Simulation summary

DFT (r2SCAN) gives Au4O3 (I41/amd) a softest optical mode frequency at q = 0 (negative if unstable) of -249.8 cm⁻¹.